Computed values

Within r²SCAN on HSE06 geometries, the Au-O pair (Au(Si)–O(i)) in c-Si (charge 0, spin 1/2, about Cs symmetry, nucleus: Au with 4 Si at 2.37 to 2.43 Å, part of the defect, 2.42 Å from the atom with the most spin) (remark: transition-metal guests' couplings missed their lab check) is found to have an isotropic part of the ¹⁹⁷Au hyperfine tensor of -52.5 MHz and a b(¹⁹⁷Au) (A_∥ = A_iso + 2b) of 18.3 MHz.